{"compound": "amorphous InGaZnO4 quenched at 270 K/ps", "system": "Zn atom (neighbours O at 1.87, 1.90 and 1.93 Å; nearest metal In at 2.99 Å; 1.94 Å from the defect) at an O vacancy (charge +2; the missing O was bonded to 1 In and 3 Zn; nearest metals Zn at 1.9 Å, Zn at 2.1 Å, In at 2.6 Å, Zn at 2.9 Å and Ga at 3.3 Å)", "method": "HSE06 ΔSCF on r2SCAN geometries", "remark": "not checked against measurements; a learned potential made the glass; includes a lasting rearrangement of the glass; without the cell's charged background, about 0.2 eV higher per unit of positive charge", "core-level Zn 2p binding-energy shift (relative to its element's mean in the defect-free film) [eV]": 0.48}